First-principles data

Hf₈N₅ (P4̄m2, no. 115) by r²SCAN → calculated band-gap energy (incl. SOC) 0.00 eV
Fr₂PCl₇ (Fm3̄m, no. 225) by r2SCAN+rVV10 → enthalpy of formation -1.40 eV atom⁻¹
NbPd₄Ge (C2/c, no. 15) by r²SCAN → ε_2 at 0.5 eV excluding the intraband (Drude) term 57, ε_2 at 0.75 eV excluding the intraband (Drude) term 41, ε_2 at 1 eV excluding the intraband (Drude) term 35, ε_2 at 1.25 eV excluding the intraband (Drude) term 35, ε_2 at 1.5 eV excluding the intraband (Drude) term 30, ε_2 at 2 eV excluding the intraband (Drude) term 26
Y₅AlS₄ (I4/m, no. 87) by r²SCAN → plasma frequency 3.74 eV, square root of the mean-square Fermi velocity 6.42 ×10⁵ m/s, ρλ 23.0 ×10⁻¹⁶ Ω m², minimum plasma energy ħω_p 3.45 eV, largest intraband plasma frequency 4.28 eV, ρλ product along the best axis 18.1 ×10⁻¹⁶ Ω m²